According to Boltzmann equation in r2SCAN, with K's mass set to 30, potassium gallium tin germanide (K3Ga3Sn12Ge8) in Pm-3n (temperature: 300, mass of: K, mass: 30.0) has a wave-like tunneling fraction of the lattice thermal conductivity at 300 K from the Boltzmann transport equation in r2SCAN with the mass of one element altered of 15.81 %, a four-phonon contribution to the total scattering rate of heat-carrying phonons at 300 K with one element's mass modified (BTE, r2SCAN) of 16.2 %, a mean free path Λ_50 at which the normalized cumulative κ_lat reaches 0.5 (r²SCAN BTE, one element's mass modified, T = 300 K) of 72.7 nm, a lattice thermal conductivity along the a axis at 300 K from the Boltzmann transport equation in r2SCAN with the atomic mass of one element changed of 1.37 W/(m·K), a phonon thermal conductivity along the b axis at T = 300 K from r²SCAN Boltzmann transport calculations with the mass of one atomic species modified of 1.37 W/(m·K) and a phonon thermal conductivity in the c direction at 300 K from the BTE with r2SCAN force constants and one element assigned a different mass of 1.37 W/(m·K).